Calculated properties

## B1 PbSe
PBE results
energy of formation: -0.6 eV/atom
experimental value: formation enthalpy -102.9 kJ/mol (298 K)

## Ge2 Ni1 Si2 Zr1 (C2, No. 5)
PBEsol results
energy of formation: -0.2 eV/atom

## O3 Y2 (P2_1/m, No. 11)
PBE results
energy of formation: -3.5 eV/atom
experimental value: O3 Y2 (Ia-3): formation enthalpy -1900 kJ/mol, or -3.9 eV/atom (298 K)

## Al2 Mg1 O4 (R3m, No. 160)
PBEsol results
energy of formation: -3.0 eV/atom
experimental value: Al2 Mg1 O4 (spinel, Fd-3m): formation enthalpy -549.5 kcal/mol (298.15 K, activity-corrected Al-Mg melt equilibrium)